| Crystal | Symmetry | Theory | Mean atomic volume [A^3/atom] |
|---|---|---|---|
| Ti3N5 | P4/mmm, no. 123 | r²SCAN | 10 |
| GaLiGeSe4 | I-4, no. 82 | r2SCAN+rVV10 | 24 |
| Ni3MgO4 | I4/mmm, no. 139 | r2SCAN+U | 9 |
| AlInCuNaTe4 | I-4, no. 82 | r2SCAN+rVV10 | 32 |
| Bi2Pd2ScLa | R3m, no. 160 | r²SCAN | 25 |
| Hf2TeSe2S | P2/m | r²SCAN | 28 |
| Sc2Se3 | R-3m, no. 166 | r²SCAN | 25 |
| V3Ca2O8 | C2/m, no. 12 | r2SCAN+U | 12 |